Simulation summary

Neutral N at an interstitial site in RhPtNiAl3 (space group P4mm) (supercell of 24 atoms) was studied in DFT-r2SCAN, where its largest displacement magnitude among host-lattice atoms equals 0.360 Å.

A neutral H interstitial in Pt4SSe7 (space group P3m1) (36-atom cell) was studied in r2SCAN+D3(BJ), where its largest displacement magnitude among host-lattice atoms equals 0.399 Å.

Neutral C at an interstitial site in Ca8AuBi5 (space group I-4) (supercell of 28 atoms) was studied in DFT-r2SCAN, where its largest displacement magnitude among host-lattice atoms equals 1.531 Å.